DFT results

- PtAs (space group P-3m1, #164): PBEsol total magnetic moment per atom 0.00 μB/atom
- In5P3Te3 (space group Pc): r²SCAN+rVV10 total magnetic moment per atom 0.00 μB/atom
- Sr3CaTi4O12 (space group C2, #5): r²SCAN+rVV10 total magnetic moment per atom 0.00 μB/atom
- WB4 (space group P63/mmc): r²SCAN+rVV10 total magnetic moment per atom 0.00 μB/atom
- SiTe8Se7O32 (space group P1, #1): r²SCANh total magnetic moment per atom 0.00 μB/atom
- KV4O8 (space group I4/m, #87): r2SCAN total magnetic moment per atom 0.38 μB/atom
- LaPtIn (space group P-62m, #189): r2SCAN total magnetic moment per atom 0.00 μB/atom
- NaNiC2 (space group Amm2, #38): r2SCAN total magnetic moment per atom 0.00 μB/atom
- Li4Sr3Si2N6 (space group C2/m, #12): r2SCAN total magnetic moment per atom 0.00 μB/atom
- MnRh2Se4 (space group C2/m, #12): r²SCAN+rVV10 total magnetic moment per atom 0.00 μB/atom
- Zn6GeSi2Se12 (space group I-42m, #121): r2SCAN total magnetic moment per atom 0.00 μB/atom
- ScCu2Zn (space group P63/mmc, #194): r2SCAN total magnetic moment per atom 0.00 μB/atom
- CsY2CuS4 (space group Cmcm, #63): r²SCAN+rVV10 total magnetic moment per atom 0.00 μB/atom
- PaSbO5 (space group C2/c, #15): r2SCAN total magnetic moment per atom 0.00 μB/atom
- K2Pb2Te3 (space group Pnma, #62): r²SCAN+rVV10 total magnetic moment per atom 0.00 μB/atom
- Pt2Se3 (space group C2/m, #12): r2SCAN total magnetic moment per atom 0.00 μB/atom
- Hg24Zn7MoSe32 (space group C2): r²SCAN+rVV10 total magnetic moment per atom 0.00 μB/atom
- Ba2AgAl7 (space group P4mm, #99): r2SCAN total magnetic moment per atom 0.00 μB/atom
- Li4PdCrO6 (space group C2, #5): r²SCAN+rVV10 (remark: the magnetic order is undecided) total magnetic moment per atom 0.17 μB/atom
- Ba3BP3O12 (space group Ibca, #73): r2SCAN total magnetic moment per atom 0.00 μB/atom
- Hf5C4N (space group Immm, #71): r2SCAN total magnetic moment per atom 0.00 μB/atom
- hexagonal LaPO4: r²SCAN+rVV10 total magnetic moment per atom 0.00 μB/atom
- PbSBr (space group C2/m): r²SCAN+rVV10 total magnetic moment per atom 0.00 μB/atom
- Ca2OsSi2 (space group C2/m, #12): r2SCAN total magnetic moment per atom 0.00 μB/atom